DFT results

We ran DFT-PBEsol on NbTi3O8 [P63mc] (remark: doubtful) and found that its density of states within about 0.4 eV of the Fermi energy is 0.312 states/eV per atom.